the reaction N2O* → NO* + N* on Rh(111) precovered with 6.0 Cl per nm² (1.01 nm² cell) was studied in rev-vdW-DF2 (remark: the barrier may be too high, as the path starts above the reactants' lowest state), where its N–N separation in the transition state of the bond undergoing scission equals 1.86 angstrom, its modulus of the imaginary harmonic frequency of the transition structure on a rigid slab equals 30 1/cm, its Bader charge on the adsorbate in the transition state (net) equals -0.52 e and its zero-point energy contribution to the forward activation barrier equals -0.06 eV.